First-principles data

compound; symmetry; system; method; remark; result
adsorbed Au cluster of size n = 6 on Ti(0001); -; lowest total energy among the structures sampled, no cluster-surface reaction; r2SCAN+rVV10; "this method missed its lab check; the slab's magnetism may be an artefact"; "−E_form per atom of the adsorbed cluster, relative to isolated adatoms (positive = stable) 0.12 eV; E_detach (one atom to an isolated adatom) 0.14 eV; excess energy per atom relative to the bulk metal -0.73 eV; binding energy per atom relative to free atoms (positive = bound) 4.55 eV; energy cost of dividing into two surface-bound clusters with 4 and 2 atoms 0.19 eV; energy cost of dividing into two surface-bound clusters with 3 and 3 atoms 0.19 eV"
wurtzite AlN with Ca on 18.8% of the cation sites and compensating vacancies on 6.25% of the N sites; -; stress-free, one quasi-random Al39Ca9N45 cell; r2SCAN; -; "basal-plane static dielectric constant at fixed strain 9.36; clamped static relative permittivity along the c axis 14.23"
[RhCl(CO)2]2 + CH3CH2I + H2 thermal ALD of Rh on an Rh(111) substrate, reactants dosed in the order listed; -; doses: 10 Pa for 2 s then 100 Pa for 10 s then 100 Pa for 10 s, with 5 s purges; a mean-field microkinetic model on RPBE//rev-vdW-DF2 (worse than guessing on published processes); "this model missed its lab check; the model has no sink for the precursor's carbon, so any that stays limits growth; unlimited, CVD-like growth from an endless supply of gas"; "net growth per cycle of rhodium at a deposition temperature of 200 °C 18 atoms/nm²; net growth per cycle of rhodium at a deposition temperature of 300 °C 890 atoms/nm²; net growth per cycle of rhodium at a deposition temperature of 400 °C 2400 atoms/nm²"
gas-phase dissociative ionization e⁻ + MoO2Cl2(SMe2) → MoO2Cl2 + Me2S⁺ + 2 e⁻; -; -; B2GP-PLYP-D3(BJ)//ωB97X-D3(BJ); not checked against measurements; Eth (thermochemical, 0 K) 9.21 eV
wurtzite-type GaN with scandium substituted on 16.7% of the cation sites; -; Ga40Sc8N48 SQS (one configuration), (0001) film strained biaxially by +2%, homogeneous +P to -P or reverse switching through the layered hexagonal structure; PBEsol; "the same calculation in r2SCAN+rVV10 missed its lab check; real films switch at far lower fields"; "forward intrinsic coercive field (maximum-slope estimate from the switching path) 26.4 MV/cm; intrinsic coercive field for backward switching, from the steepest slope of the energy path 26.5 MV/cm"
O vacancy near the amorphous Al2O3/amorphous In3GaZn2O8 interface; -; 1.3 Å into the amorphous Al2O3 from interface 1, total charge +2, reaction: H in the O vacancy + H on a nearby anion → the vacancy + H2; r2SCAN; "one path at one site in one model; an end point may not be fully relaxed; may include a change elsewhere in the stack; the path dips below its start; only H's modes are counted, with one too many at the saddle; not checked against measurements"; "zero-point vibrational energy (ZPVE) correction to the forward barrier height, with H -0.107 eV; ΔE_ZPE‡ (forward, D) -0.076 eV; ΔZPE‡_rev (H) -0.025 eV; zero-point energy correction to the reverse barrier for deuterium -0.017 eV; ZPE correction to the reaction energy (H) -0.083 eV; zero-point energy correction to the reaction energy, with deuterium -0.059 eV"
MoSi2; I4/mmm; freestanding (001) thin film (t = 1.17 nm), 9 atomic layers, Si termination top and bottom, bulk-truncated d12(Si–Mo) = 1.29 Å, ordered Cl adatoms (9.7 nm⁻²) on the top face only; PBEsol on rescaled r2SCAN geometries; this method missed its lab check on elements' work functions; work function Φ averaged over both faces 4.85 eV
threefold-coordinated Si atom bonded to two Si and one O, close to the interface of HfO2/SiO2 on Si(001); -; 0.6 Å into the Si from interface 1, the upper (001) face of Si against SiO2, total charge 0, reaction: Si-H + NH3 → Si-NH2 + H2; r2SCAN; "one path at one site in one model; an end point may not be fully relaxed; only H's modes are counted; not checked against measurements"; "zero-point vibrational energy (ZPVE) correction to the forward barrier height, with H -0.084 eV; ΔE_ZPE‡ (forward, D) -0.059 eV; ΔZPE‡_rev (H) 0.051 eV; zero-point energy correction to the reverse barrier for deuterium 0.036 eV; ZPE correction to the reaction energy (H) -0.135 eV; zero-point energy correction to the reaction energy, with deuterium -0.095 eV"
the reaction Mo(NH)Cl3* → MoNCl3* + H* on Mo/N-terminated β-Mo2N(001); -; -; r2SCAN+rVV10//rev-vdW-DF2; "this method puts whole depositions too far uphill; the program warned about an electronic state"; reaction energy with each species adsorbed separately -0.12 eV
wurtzite AlN with Mg on 8.33% of the cation sites and Hf on 8.33% of the cation sites; -; (0001) film at +3% biaxial strain, one quasi-random Al40Mg4Hf4N48 cell; r2SCAN+rVV10; -; "mass per unit volume 3.942 g/cm^3; effective polar phonon frequency perpendicular to c 600 cm^-1; effective IR-active phonon frequency for E ∥ c 508 cm^-1"
CaF2; Fm-3m; (110) surface, fluorite-type structure, 15.4 Å slab, with a stepped cut in a cell of 3.84 × 10.87 Å, for the F atom 1.96 Å below the outermost atom; r2SCAN; -; "Bader effective charge Q -0.84 e; minimum F-Ca distance 2.22 Å"
zb-AlN:Mg,Zr with Mg on 12.5% and Zr on 12.5% of cation sites; -; cell and ions relaxed to zero stress, single Al36Mg6Zr6N48 SQS cell; r2SCAN+rVV10; not checked against measurements; lattice parameter a 4.483 Å
a-In–Ga–Zn–O with cation ratio In:Ga:Zn = 3:2:1; -; "O atom (neighbours Ga at 2.04 Å (which has 5 O), In at 2.06 Å (6 O), In at 2.15 Å (6 O), In at 2.27 Å (5 O); 2.95 Å from the defect) at an O vacancy (charge +1; the missing O was bonded to 2 In and 2 Ga; nearest metals In at 2.1 Å, Ga at 2.3 Å, In at 2.3 Å, Ga at 2.4 Å and In at 3.0 Å)"; HSE06 on r2SCAN geometries; "not checked against measurements; a learned potential made the glass; it may ionize in a larger cell; this form is never the stable one in HSE06"; "isotropic ¹⁷O hyperfine constant a_iso -67.2 MHz; oxygen-17 principal hyperfine parameter A of smallest magnitude -61.2 MHz; principal ¹⁷O hyperfine coupling constant of intermediate magnitude -61.5 MHz; principal value of A(¹⁷O) with the largest magnitude -78.8 MHz"
amorphous ternary oxide containing indium and gallium in a mole ratio of 1 to 5; -; "Ga atom (bonded to 5 O; 3.95 Å from the defect) at interstitial H (charge -1; as a hydroxyl; nearest metals Ga at 2.6 Å, Ga at 2.6 Å, Ga at 2.7 Å, Ga at 2.8 Å and Ga at 2.8 Å)"; HSE06 on r2SCAN geometries; "such values missed their lab check; a learned potential made the glass; metals trap two of the electrons, and in HSE06 such forms are almost never as stable as charge +1; includes a lasting rearrangement of the glass"; C_Q (e²qQ/h) of ⁷¹Ga -23.6 MHz
Ru; P63/mmc; Cr replacing Ru at the 1/3⟨11-20⟩(0001) edge dislocation, 1/3⟨11-20⟩(0001) slip system, line direction ξ = ⟨1-100⟩, 1 defect per 9.3 Å of line length; r2SCAN on PBEsol geometries; this method missed its lab check in other metals; binding energy to the dislocation (positive = attractive) 0.38 eV
Ag3Pt; Pm-3m; -; r2SCAN + Boltzmann transport; this method missed its lab check; "phonon-limited electrical resistivity at 295 K 2.57 μΩ·cm; phonon-limited electrical resistivity at 373 K 3.25 μΩ·cm; phonon-limited electrical resistivity at 673 K 5.72 μΩ·cm"
bare CoSi2(111), ending in a Si-Co-Si trilayer; -; adsorbed atomic O, coverage 0.91 per nm²; r2SCAN on r2SCAN+rVV10 geometries; a bond of the surface opens; work function (WF) of the surface with the adsorbed species 5.00 eV
otherwise H-passivated Si(001)-(2×1) surface; -; "band of the bend of SiH bonded to two Si (the higher in wavenumber of 2 such; one mode per cell) at the reacting site after the step Cl* + H* → HCl(g) (with both atoms from the first of two neighbouring top atoms that aren't dimerised (SiH-Cl and SiH-H); each site atom also has an outer H), lateral cell size 2.4 nm²"; PBEsol; "not checked against measurements; the product may have lower forms; rough, from few k-points"; absolute IR intensity A per cell (E ∥ surface, both directions summed) 740 km/mol
amorphous InGaZnO4 of low density (5.24 g/cm³); -; O atom (bonded to 1 In and 3 Zn at 2.05 to 2.07 Å), defect-free, quenched sample 1; r2SCAN; "such values missed their lab check; a learned potential made the glass"; "¹⁷O quadrupolar coupling constant C_Q 2.63 MHz; asymmetry parameter η of the electric field gradient tensor 0.54"
β-Si3N4; P63/m; aluminum–carbon defect pair (Al_Si–C_N), charge +1, spin 1/2, on the N site with 3 Si at a mean 1.73 Å, about C1 symmetry, nucleus: C with 1 N at 1.54 Å, 2 Si at 1.93 Å and 1 Al at 2.26 Å, part of the defect and with the most spin; r2SCAN on HSE06 geometries; in a test radical the isotropic part was over 25% off the all-electron value; "¹³C isotropic hyperfine parameter a_iso 117 MHz; b(¹³C) (where A∥ = a + 2b) 60.2 MHz"
(010) surface of fluorinated β-Ga2O3, 11.6 F atoms/nm²; -; reaction Ga* + 3 F* + PMe3(g) → Ga vacancy + GaF3(PMe3)(g) at a top Ga atom (originally bonded to 3 F and 2 O), lateral cell area of 1.37 nm²; rev-vdW-DF2//r2SCAN+rVV10; "not checked against measurements; the surface is metastable, as it has a lower form"; overall reaction energy per atom removed 2.34 eV
single Cu adatom supported on a MoTe2 monolayer sheet; -; -; rev-vdW-DF2; the same calculation in r2SCAN+rVV10 missed its lab check on barriers; lowest hopping diffusion barrier 0.219 eV
gas-phase reaction Cu(P(CH3)3)Cp → CuCp + P(CH3)3; -; -; CCSD(T)//PBE0-D3(BJ); not checked against measurements; reaction enthalpy at 298 K 231.6 kJ mol⁻¹
amorphous ternary oxide containing indium and gallium in a mole ratio of 2 to 1; -; "O atom (bonded to 3 In; 2.61 Å from the defect) at an O vacancy holding two H (charge 0; as two H on metals; the missing O was bonded to 3 In and 1 Ga; nearest metals Ga at 1.9 Å, In at 2.2 Å, In at 2.3 Å, In at 2.5 Å and In at 3.4 Å)"; HSE06 on r2SCAN geometries; "such values missed their lab check; a learned potential made the glass"; ¹⁷O quadrupolar coupling constant C_Q 5.14 MHz
α-cristobalite SiO2(101) with 4.9 single silanols per nm²; -; "surface O atom (bonded to Si, and to Hf of the adsorbate; 0.4 Å below the adsorbate-free surface's top heavy atom) beside the adsorbed product of the step O-Hf(NEtMe)3* + H → O-Hf(NEtMe)2(NMeCHMe)* + H2 (earlier: Hf(NEtMe)4 binds at O-H and loses NEtMe as HNEtMe), coverage 0.61 per nm²"; HSE06 ΔSCF on r2SCAN+rVV10 geometries; "its lab check passed, but had no case like this; the product may have lower forms"; "BE(O 1s) relative to E_vac of the surface prior to adsorption (single-line experimental calibration) 536.28 eV; O 1s binding energy shift relative to the substrate peak -1.67 eV"
one aluminum atom on a free-standing graphene sheet with a 21.8° tilt boundary of 5- and 7-membered carbon rings; -; -; rev-vdW-DF2 on r2SCAN+rVV10 geometries; not checked against measurements; activation energy for penetration of the sheet from the site where it lands 5.38 eV
the fourth transition state in the aqueous cleavage of the Si-Si bond of SiH2-SiH2 in the ring SiH2(SiH2)3 (a cluster model of amorphous silicon) by F⁻; -; "3 further explicit waters, etchant at 1 mol/L, associative path; at this point: H transfer"; ωB97M-V/SMD//B3LYP-D4; -; "IAO atomic charge at the Si centre 0.89 e; intrinsic atomic orbital (IAO) charge of the departing silicon -0.13 e"
Mo(110)-(2×1) with 0.5 ML of O in threefold hollow sites; -; intact adsorbed aniline, coverage 0.89 × 10¹⁴ cm⁻²; r2SCAN on r2SCAN+rVV10 geometries; -; work function (WF) of the surface with the adsorbed species 4.18 eV
amorphous In-Ga-Zn oxide (In:Ga:Zn = 4:1:1); -; "O atom (bonded to 2 In and 1 Ga; 3.33 Å from the defect) at an O vacancy (charge +2; the missing O was bonded to 2 In and 2 Ga; nearest metals Ga at 2.2 Å, In at 2.3 Å, In at 2.5 Å, Ga at 2.8 Å and Zn at 3.3 Å)"; r2SCAN; "not checked against measurements; a learned potential made the glass; includes a lasting rearrangement of the glass; without the cell's charged background, about 0.2 eV higher per unit of positive charge; with the core hole its sign may differ"; "initial-state O 1s core-level shift (CLS) from the mean O binding energy in the defect-free film -0.60 eV; initial-state O 1s core-level binding energy shift relative to the same atom in the defect-free structure 0.31 eV"
AlNi; Pm-3m; freestanding (110) thin film (t = 1.21 nm), 6-atomic-layer slab, ordered O adsorption on the top side at a coverage of 8.6 × 10¹⁴ atoms/cm², conduction along [001] at 300 K; PBEsol on rescaled r2SCAN geometries; not checked against measurements; "ballistic conductance per unit width 11.6 G₀/nm; G_ballistic/A 0.743 ×10¹⁵ S/m²; ballistic conductance per unit area relative to bulk 0.746; conductivity normalised by its bulk value at the same constant τ 0.549; ballistic conductance normalized to the clean-film value in the same crystallographic direction 0.742"
Mo–In pair (neutral atoms, isolated); -; head-on approach along the lowest potential curve found, at the stated c.m. energy; scalar-relativistic MP2; not checked against measurements; "apsis of the collision at 1 eV 2.211 Å; apsis of the collision at 3 eV 2.038 Å; apsis of the collision at 100 eV 1.199 Å; apsis of the collision at 300 eV 0.938 Å; apsis of the collision at 1000 eV 0.700 Å; apsis of the collision at 3000 eV 0.4983 Å"
Pt2Si3; P63/mmc; relaxed using the r2SCAN functional; HSE06; -; average Fermi velocity 11.2 ×10⁵ m/s